RhCo (10-11) surface (#166), slab thickness = 9.0 Å by DFT-r2SCAN (remark: doubtful) -> electron work function 4.67 eV
WMo3Co4 (#187) by DFT-PBEsol -> spin polarization around the Fermi energy -10.30 %
Ge2SiC (#115), P_{Ge}, site fraction 1/16 by DFT-r2SCAN -> lattice parameter along the a axis 3.573 Å, cell parameter along the c axis 5.102 Å, average of the 4 shortest interatomic distances from the doping site 2.091 Å, volume change per atom -0.709 %
Ir2PtPd2Ni3Si4 (Pm) by SevenNet-0 (machine-learned potential) -> bulk modulus K 185 GPa
AuCuSn8 (C222), (010) surface, 11.6 Å film by DFT-PBEsol (remark: doubtful) -> DOS within ~0.2 eV of E_F 0.498 states/eV per atom
Zr3TiN2 (#38) by DFT-PBE -> volume 15.2 A^3/atom
PtAu (#123) by DFT-r2SCAN -> volume 16.3 A^3/atom
Zn6S5Se (#156), P_{S} (site 3 of 5), site fraction 1/20 by PET-MAD-S 1.6+D3(BJ) (machine-learned potential) -> substitutional energy 2.26 eV
HfSnO4 (#65), V_{Sn}⁰, +3% biaxial strain in the (001) plane ({001} in the parent tetragonal cell), 24-atom supercell, referenced to the pure elements by MACE-MPA-0+D3(BJ) (machine-learned potential) (remark: doubtful) -> E_f 11.68 eV
SnSi4C5 (#82), V_{Si}⁰, supercell of 30 atoms by DFT-PBEsol -> total spin moment m_s of the cell 2 μ_B
Na2HCl (#166), Te_{Cl}, in-plane biaxial strain of -0.8%, (0001) orientation (pseudocubic {111}), 1-in-7 substitution by PET-OMat-S+D3(BJ) (machine-learned potential) -> substitutional energy 4.07 eV
Ca4Te3Se (#221) by revPBE -> calculated widest band gap in the vicinity of the Fermi level 1.745 eV, calculated energy gap between occupied and unoccupied states 1.745 eV
Pb2SSe (11-20) surface (#166), slab thickness = 8.6 Å by DFT-PBE -> ionization potential (IP) 4.75 eV
HfTi2VO8 (#8) by DFT-r2SCAN (remark: doubtful) -> directional harmonic mean hole mass ⟨1/m_h*⟩⁻¹ 5.623 m_e
wolframite-type indium tantalate (0 1 0) surface, slab thickness = 11.6 Å by DFT-PBEsol -> ionization potential (IP) 7.04 eV
ZrTiN (Pmn21), (100) surface, 4.7 Å film by DFT (LDA) -> surface energy σ 2.66 J m-2
Hf2ZrAl (#25), Ta_{Hf} (next to 4 Al, 6 Hf and 2 Zr), site fraction 1/16 by DFT-r2SCAN -> DOS within ~0.4 eV of E_F 0.833 states/eV per atom
FeMn (1 1 0) surface (#221), slab thickness = 5.9 Å by MS2 (remark: doubtful: it includes the strain energy of another functional's geometry) -> surface energy σ 1.73 J m-2
CaBaS2 (11-20) surface (#166), slab thickness = 4.2 Å by DFT-PBEsol -> surface energy σ 0.61 J m-2
Al3GaN4, two-dimensional structure by DFT-HSE06 -> ionization potential (IP) 6.04 eV
ZrPtSe4 (P-3m1), In substituting for Pt, 1 in 4 by PBE+D3(BJ) -> lattice parameter along the a axis 3.754 Å, cell parameter along the c axis 11.25 Å, average of the 6 shortest interatomic distances from the doping site 2.703 Å, volume change per atom 2.932 %
GeSi2N4 (P21/m), (010) surface, 7.4 Å film by DFT (LDA) -> calculated direct band gap 0.954 eV
tungsten digermanide (WGe2) (#139), (0 0 1) surface plane, slab thickness = 4.1 Å by DFT-r2SCAN -> DOS within ~0.2 eV of E_F 1.069 states/eV per atom
LiCuBr2 (Pmn21), Cd substituting for Cu, 12.5% Cd by DFT-PBEsol -> highest spin moment of any atom 0.242 μ_B